- BaPt(BO3)2 [R-3], T = 300 K: DFT-r2SCAN lattice thermal conductivity along the a axis 8.7 W m-1 K-1, lattice thermal conductivity along the b axis 8.7 W m-1 K-1, lattice thermal conductivity along the c axis 4.7 W m-1 K-1
- barium manganese tin oxide (Ba3MnSn2O9) [P-3m1], T = 300 K: r²SCAN+U phononic part of the thermal conductivity 6.8 W m-1 K-1, monoisotopic lattice thermal conductivity 6.9 W m-1 K-1, phonon thermal conductivity for a grain size of 100 nm 4.4 W m-1 K-1, lattice thermal diffusivity (D_lat) 2.7 mm²/s, isochoric heat capacity per unit volume 2.56 MJ/(m³ K), anharmonic linewidth/frequency (heat-capacity-weighted, %) 2.1
- scandium sesquitelluride [R-3], T = 600 K: r²SCAN+rVV10 phononic part of the thermal conductivity 1.7 W m-1 K-1, monoisotopic lattice thermal conductivity 1.8 W m-1 K-1, phonon thermal conductivity for a grain size of 100 nm 1.3 W m-1 K-1, lattice thermal diffusivity (D_lat) 1.3 mm²/s, isochoric heat capacity per unit volume 1.37 MJ/(m³ K), anharmonic linewidth/frequency (heat-capacity-weighted, %) 3.7
- barium copper nickel fluoride (Ba2Cu2NiF12) [P-1], T = 600 K: r²SCAN+U phononic part of the thermal conductivity 1.2 W m-1 K-1, monoisotopic lattice thermal conductivity 1.2 W m-1 K-1, phonon thermal conductivity for a grain size of 100 nm 1.1 W m-1 K-1, lattice thermal diffusivity (D_lat) 0.38 mm²/s, isochoric heat capacity per unit volume 3.02 MJ/(m³ K), anharmonic linewidth/frequency (heat-capacity-weighted, %) 6.7